Calculations on silver dicyanamide (AgC2N3) in Pnma with B1WC yield a calculated band gap of 4.8 eV.
With LDA+U, we obtain for Cl6 Mn1 Pt1 in R-3 a calculated band gap of 1.3 eV.